DFT results

| Formula | Space group | Case | Functional | Remark | Substitution energy E<sub>sub</sub> [eV] |
|---|---|---|---|---|---|
| Ru<sub>2</sub>Pt | R32 | Pd<sub>Ru</sub> defect (next to 6 Pt and 6 Ru), on 1 of 16 sublattice sites | r2SCAN | - | 0.54 |
| HfTi3O8 | P2 | Sn substituting for Ti (site 2 of 3), 1 in 6 | r2SCAN | doubtful | 4.49 |
| Pb<sub>3</sub>ZrTi<sub>2</sub>O<sub>9</sub> | Pm | Sb<sub>Pb</sub> defect (4-fold site), on 1 of 6 sublattice sites | PBEsol | - | 1.19 |
| cubic ReO<sub>3</sub> | - | vanadium substituting for Re, on 1 of 8 sublattice sites | r2SCAN | doubtful | -1.95 |
| rock-salt PbTe | Fm-3m | In<sub>Pb</sub> defect, on 1 of 16 sublattice sites | PBEsol | doubtful | 0.48 |
| t-Se | - | I<sub>Se</sub> defect, on 1 of 27 sublattice sites | LDA | doubtful: it relaxed to a cell whose proportions differ from the given one's by over 8% | 0.40 |
| In<sub>6</sub>PAs<sub>5</sub> | P2 | Si<sub>As</sub> defect (site 3 of 3), on 1 of 10 sublattice sites | PET-MAD-S 1.6+D3(BJ) (machine-learned potential) | - | 1.62 |
| hexagonal WSi2 | P6222 | Nb substituting for W, 1 in 9 | PET-OMat-S (machine-learned potential) | - | -0.88 |